formula  symmetry  case  method  remark  result
silicon vacancy defect at the (11-20)-oriented surface of Fe2P-type Pd2Si terminated by palladium atoms  -  most stable termination, unreconstructed  PBEsol + transition-state theory with r2SCAN vibrations  the same calculation in r2SCAN missed its lab check on pure metals' adatoms; its lowest form is Pd vacancy plus Pd on Si's site; the vibrations may not be converged with the k-points; a lower path may exist; this ideal face wouldn't be stable in equilibrium; the crystal distorts easily, so it may depend on the cell; may be far off, as the crystal is nearly unstable  log10 of the defect diffusivity along [001] in cm²/s at 300 °C -7.6; log10 surface mass diffusivity δD [cm³/s], stoichiometric crystal, [001] direction, 100 °C -38.0; log10 surface mass diffusivity δD [cm³/s], stoichiometric crystal, [001] direction, 300 °C -29.4; log10 surface mass diffusivity δD [cm³/s], stoichiometric crystal, [001] direction, 400 °C -26.9
MoSi2  I4/mmm, tetragonal  Si-site vacancy (VSi)  RPBE + transition-state theory with r2SCAN vibrations  the same calculation in r2SCAN missed its lab check on diffusion in compounds  log10 D_defect (cm²/s) at 300 °C, in-plane (⊥ c) -6.7
extra Si atom adsorbed on the terminating Si layer of MnP-type PdSi(001)  -  most stable termination, unreconstructed  PBEsol + transition-state theory with r2SCAN vibrations  the same calculation in r2SCAN missed its lab check on pure metals' adatoms; a lower path may exist; a lower form of the defect may exist; may depend on the cell's size; this ideal face wouldn't be stable in equilibrium; an unusually large prefactor, for which the harmonic approximation is untested  log10 of the defect diffusivity along [010] in cm²/s at 300 °C -10.5
adatom of silicon on the Si-terminated (101) facet of the C11b phase of WSi2  -  most stable termination, unreconstructed  RPBE + transition-state theory with r2SCAN vibrations  the same calculation in r2SCAN missed its lab check on pure metals' adatoms; this ideal face wouldn't be stable in equilibrium  decimal logarithm of the defect diffusivity in cm²/s for surface migration across [010] at 300 °C -7.2